1. Pb$_2$ZrTiO$_6$ (010) (Amm2), 16.1 Å thick film: LDA ionization potential 5.68 eV
2. HfSnPt$_2$S$_8$ (C2/m): GLLB-SC theoretical band gap 0.98 eV